Computed values

Calculations on Ag16In15S16SbSe16 (C2, No. 5) (element: Sb) with a learned potential, harmonic, on a structure that the potential relaxed and DFT didn't yield a lowest optical phonon at Γ (negative if imaginary) by a learned potential of 7 cm⁻¹, a highest phonon at Γ without the LO shift by a learned potential of 344 cm⁻¹, a lowest phonon among the waves that double the cell (negative if imaginary) by a learned potential of 4 cm⁻¹, a most imaginary phonon (negative, or 0 if there is none) by a learned potential of 0 cm⁻¹, a top of the phonon spectrum by a learned potential of 347 cm⁻¹ and a mean phonon frequency by a learned potential of 151 cm⁻¹. With a learned potential, harmonic, on a structure that the potential relaxed and DFT didn't, we obtain for AsIn3O7 (C2221, No. 20) a lowest optical phonon at Γ (negative if imaginary) by a learned potential of 49 cm⁻¹, a highest phonon at Γ without the LO shift by a learned potential of 903 cm⁻¹, a lowest phonon among the waves that double the cell (negative if imaginary) by a learned potential of -71 cm⁻¹, a most imaginary phonon (negative, or 0 if there is none) by a learned potential of -71 cm⁻¹ and a top of the phonon spectrum by a learned potential of 903 cm⁻¹. Calculations on NbO8P2Rb (C2/m, No. 12) (element: Rb) with a learned potential, harmonic, on a structure that the potential relaxed and DFT didn't yield a lowest optical phonon at Γ (negative if imaginary) by a learned potential of 48 cm⁻¹, a highest phonon at Γ without the LO shift by a learned potential of 1310 cm⁻¹, a lowest phonon among the waves that double the cell (negative if imaginary) by a learned potential of -25 cm⁻¹, a most imaginary phonon (negative, or 0 if there is none) by a learned potential of -25 cm⁻¹ and a top of the phonon spectrum by a learned potential of 1311 cm⁻¹. With a learned potential, harmonic, on a structure that the potential relaxed and DFT didn't, we obtain for calcium molybdenum oxide (Ca3MoO6) (P21/c, No. 14) a lowest optical phonon at Γ (negative if imaginary) by a learned potential of 87 cm⁻¹, a highest phonon at Γ without the LO shift by a learned potential of 790 cm⁻¹, a lowest phonon among the waves that double the cell (negative if imaginary) by a learned potential of 62 cm⁻¹, a most imaginary phonon (negative, or 0 if there is none) by a learned potential of 0 cm⁻¹, a top of the phonon spectrum by a learned potential of 796 cm⁻¹ and a mean phonon frequency by a learned potential of 341 cm⁻¹. With a learned potential, harmonic, on a structure that the potential relaxed and DFT didn't, we obtain for Co3Ni8O32P8Sn (P1, No. 1) a lowest optical phonon at Γ (negative if imaginary) by a learned potential of 73 cm⁻¹, a highest phonon at Γ without the LO shift by a learned potential of 1147 cm⁻¹, a lowest phonon among the waves that double the cell (negative if imaginary) by a learned potential of 45 cm⁻¹, a most imaginary phonon (negative, or 0 if there is none) by a learned potential of 0 cm⁻¹, a top of the phonon spectrum by a learned potential of 1158 cm⁻¹ and a mean phonon frequency by a learned potential of 470 cm⁻¹. With a learned potential, harmonic, on a structure that the potential relaxed and DFT didn't, we obtain for manganese hafnium oxide (MnHf15O32) (P1, No. 1) a lowest optical phonon at Γ (negative if imaginary) by a learned potential of 80 cm⁻¹, a highest phonon at Γ without the LO shift by a learned potential of 792 cm⁻¹, a lowest phonon among the waves that double the cell (negative if imaginary) by a learned potential of 61 cm⁻¹, a most imaginary phonon (negative, or 0 if there is none) by a learned potential of 0 cm⁻¹, a top of the phonon spectrum by a learned potential of 803 cm⁻¹ and a mean phonon frequency by a learned potential of 378 cm⁻¹. Calculations on cesium barium niobium oxide (CsBa2Nb3O10) (P4/mmm, No. 123) with a learned potential, harmonic, on a structure that the potential relaxed and DFT didn't yield a lowest optical phonon at Γ (negative if imaginary) by a learned potential of 23 cm⁻¹, a highest phonon at Γ without the LO shift by a learned potential of 957 cm⁻¹, a lowest phonon among the waves that double the cell (negative if imaginary) by a learned potential of -54 cm⁻¹, a most imaginary phonon (negative, or 0 if there is none) by a learned potential of -54 cm⁻¹ and a top of the phonon spectrum by a learned potential of 957 cm⁻¹. With a learned potential, harmonic, on a structure that the potential relaxed and DFT didn't, we obtain for O9Sc2Si3 (P63/mcm, No. 193) a lowest optical phonon at Γ (negative if imaginary) by a learned potential of 88 cm⁻¹, a highest phonon at Γ without the LO shift by a learned potential of 1139 cm⁻¹, a lowest phonon among the waves that double the cell (negative if imaginary) by a learned potential of 72 cm⁻¹, a most imaginary phonon (negative, or 0 if there is none) by a learned potential of 0 cm⁻¹, a top of the phonon spectrum by a learned potential of 1212 cm⁻¹ and a mean phonon frequency by a learned potential of 507 cm⁻¹. With a learned potential, harmonic, on a structure that the potential relaxed and DFT didn't, we obtain for In15MnS8Se16 (P1, No. 1) a lowest optical phonon at Γ (negative if imaginary) by a learned potential of 14 cm⁻¹, a highest phonon at Γ without the LO shift by a learned potential of 371 cm⁻¹, a lowest phonon among the waves that double the cell (negative if imaginary) by a learned potential of -12 cm⁻¹, a most imaginary phonon (negative, or 0 if there is none) by a learned potential of -12 cm⁻¹ and a top of the phonon spectrum by a learned potential of 376 cm⁻¹. With a learned potential, harmonic, on a structure that the potential relaxed and DFT didn't, we obtain for Ba6Hf5S16 (I4/mmm) a lowest optical phonon at Γ (negative if imaginary) by a learned potential of 22 cm⁻¹, a highest phonon at Γ without the LO shift by a learned potential of 434 cm⁻¹, a lowest phonon among the waves that double the cell (negative if imaginary) by a learned potential of -96 cm⁻¹, a most imaginary phonon (negative, or 0 if there is none) by a learned potential of -96 cm⁻¹ and a top of the phonon spectrum by a learned potential of 480 cm⁻¹. With a learned potential, harmonic, on a structure that the potential relaxed and DFT didn't, we obtain for tetragonal FOY a lowest optical phonon at Γ (negative if imaginary) by a learned potential of 141 cm⁻¹, a highest phonon at Γ without the LO shift by a learned potential of 560 cm⁻¹, a lowest phonon among the waves that double the cell (negative if imaginary) by a learned potential of 65 cm⁻¹, a most imaginary phonon (negative, or 0 if there is none) by a learned potential of 0 cm⁻¹, a top of the phonon spectrum by a learned potential of 651 cm⁻¹ and a mean phonon frequency by a learned potential of 307 cm⁻¹. Calculations on NbO12P3Sn (R3c, No. 161) with a learned potential, harmonic, on a structure that the potential relaxed and DFT didn't yield a lowest optical phonon at Γ (negative if imaginary) by a learned potential of -52 cm⁻¹, a highest phonon at Γ without the LO shift by a learned potential of 1324 cm⁻¹, a lowest phonon among the waves that double the cell (negative if imaginary) by a learned potential of -29 cm⁻¹, a most imaginary phonon (negative, or 0 if there is none) by a learned potential of -52 cm⁻¹ and a top of the phonon spectrum by a learned potential of 1324 cm⁻¹. Calculations on C16MoSi15 (I-43m, No. 217) (element: Mo) with a learned potential, harmonic, on a structure that the potential relaxed and DFT didn't yield a lowest optical phonon at Γ (negative if imaginary) by a learned potential of 165 cm⁻¹, a highest phonon at Γ without the LO shift by a learned potential of 881 cm⁻¹, a lowest phonon among the waves that double the cell (negative if imaginary) by a learned potential of 129 cm⁻¹, a most imaginary phonon (negative, or 0 if there is none) by a learned potential of 0 cm⁻¹, a top of the phonon spectrum by a learned potential of 960 cm⁻¹ and a mean phonon frequency by a learned potential of 586 cm⁻¹. Calculations on Ca16Ge15N32Ti (I-4, No. 82) with a learned potential, harmonic, on a structure that the potential relaxed and DFT didn't yield a lowest optical phonon at Γ (negative if imaginary) by a learned potential of -32 cm⁻¹, a highest phonon at Γ without the LO shift by a learned potential of 829 cm⁻¹, a lowest phonon among the waves that double the cell (negative if imaginary) by a learned potential of 26 cm⁻¹, a most imaginary phonon (negative, or 0 if there is none) by a learned potential of -32 cm⁻¹ and a top of the phonon spectrum by a learned potential of 871 cm⁻¹. With a learned potential, harmonic, on a structure that the potential relaxed and DFT didn't, we obtain for Br24GeH32N8Te3 (Pm-3m, No. 221) a lowest optical phonon at Γ (negative if imaginary) by a learned potential of -101 cm⁻¹, a highest phonon at Γ without the LO shift by a learned potential of 3444 cm⁻¹, a lowest phonon among the waves that double the cell (negative if imaginary) by a learned potential of -100 cm⁻¹, a most imaginary phonon (negative, or 0 if there is none) by a learned potential of -101 cm⁻¹ and a top of the phonon spectrum by a learned potential of 3444 cm⁻¹. Calculations on In24S48SbSc7 (R3, No. 146) (element: Sb) with a learned potential, harmonic, on a structure that the potential relaxed and DFT didn't yield a lowest optical phonon at Γ (negative if imaginary) by a learned potential of 50 cm⁻¹, a highest phonon at Γ without the LO shift by a learned potential of 373 cm⁻¹, a lowest phonon among the waves that double the cell (negative if imaginary) by a learned potential of 40 cm⁻¹, a most imaginary phonon (negative, or 0 if there is none) by a learned potential of 0 cm⁻¹, a top of the phonon spectrum by a learned potential of 389 cm⁻¹ and a mean phonon frequency by a learned potential of 201 cm⁻¹. With a learned potential, harmonic, on a structure that the potential relaxed and DFT didn't, we obtain for Be2Si2As3P (C2) a lowest optical phonon at Γ (negative if imaginary) by a learned potential of 136 cm⁻¹, a highest phonon at Γ without the LO shift by a learned potential of 586 cm⁻¹, a lowest phonon among the waves that double the cell (negative if imaginary) by a learned potential of 95 cm⁻¹, a most imaginary phonon (negative, or 0 if there is none) by a learned potential of 0 cm⁻¹, a top of the phonon spectrum by a learned potential of 598 cm⁻¹ and a mean phonon frequency by a learned potential of 331 cm⁻¹. With a learned potential, harmonic, on a structure that the potential relaxed and DFT didn't, we obtain for lithium iron niobium oxide (Li24FeNb7O32) (R3m, No. 160) (element: Fe) a lowest optical phonon at Γ (negative if imaginary) by a learned potential of 122 cm⁻¹, a highest phonon at Γ without the LO shift by a learned potential of 846 cm⁻¹, a lowest phonon among the waves that double the cell (negative if imaginary) by a learned potential of 81 cm⁻¹, a most imaginary phonon (negative, or 0 if there is none) by a learned potential of 0 cm⁻¹, a top of the phonon spectrum by a learned potential of 862 cm⁻¹ and a mean phonon frequency by a learned potential of 390 cm⁻¹. Calculations on ordered HgTe0.8S0.2 (P3m1, No. 156) with a learned potential, harmonic, on a structure that the potential relaxed and DFT didn't yield a lowest optical phonon at Γ (negative if imaginary) by a learned potential of 10 cm⁻¹, a highest phonon at Γ without the LO shift by a learned potential of 266 cm⁻¹, a lowest phonon among the waves that double the cell (negative if imaginary) by a learned potential of -7 cm⁻¹, a most imaginary phonon (negative, or 0 if there is none) by a learned potential of -7 cm⁻¹ and a top of the phonon spectrum by a learned potential of 267 cm⁻¹. Calculations on CaP2Si (P41212, No. 92) with a learned potential, harmonic, on a structure that the potential relaxed and DFT didn't yield a lowest optical phonon at Γ (negative if imaginary) by a learned potential of 39 cm⁻¹, a highest phonon at Γ without the LO shift by a learned potential of 531 cm⁻¹, a lowest phonon among the waves that double the cell (negative if imaginary) by a learned potential of 23 cm⁻¹, a most imaginary phonon (negative, or 0 if there is none) by a learned potential of 0 cm⁻¹, a top of the phonon spectrum by a learned potential of 533 cm⁻¹ and a mean phonon frequency by a learned potential of 266 cm⁻¹. Calculations on the K-Pt-In compound K3Pt4In4 (I-43m, No. 217) with a learned potential, harmonic, on a structure that the potential relaxed and DFT didn't yield a lowest optical phonon at Γ (negative if imaginary) by a learned potential of 48 cm⁻¹, a highest phonon at Γ without the LO shift by a learned potential of 220 cm⁻¹, a lowest phonon among the waves that double the cell (negative if imaginary) by a learned potential of 36 cm⁻¹, a most imaginary phonon (negative, or 0 if there is none) by a learned potential of 0 cm⁻¹, a top of the phonon spectrum by a learned potential of 220 cm⁻¹ and a mean phonon frequency by a learned potential of 110 cm⁻¹. Calculations on magnesium mercury selenide (Mg2HgSe3) (Cc, No. 9) with a learned potential, harmonic, on a structure that the potential relaxed and DFT didn't yield a lowest optical phonon at Γ (negative if imaginary) by a learned potential of 31 cm⁻¹, a highest phonon at Γ without the LO shift by a learned potential of 308 cm⁻¹, a lowest phonon among the waves that double the cell (negative if imaginary) by a learned potential of 25 cm⁻¹, a most imaginary phonon (negative, or 0 if there is none) by a learned potential of 0 cm⁻¹, a top of the phonon spectrum by a learned potential of 332 cm⁻¹ and a mean phonon frequency by a learned potential of 167 cm⁻¹. With a learned potential, harmonic, on a structure that the potential relaxed and DFT didn't, we obtain for the Na-Ag-In compound Na2AgIn3 (Pmm2, No. 25) a lowest optical phonon at Γ (negative if imaginary) by a learned potential of 32 cm⁻¹, a highest phonon at Γ without the LO shift by a learned potential of 184 cm⁻¹, a lowest phonon among the waves that double the cell (negative if imaginary) by a learned potential of -22 cm⁻¹, a most imaginary phonon (negative, or 0 if there is none) by a learned potential of -22 cm⁻¹ and a top of the phonon spectrum by a learned potential of 201 cm⁻¹.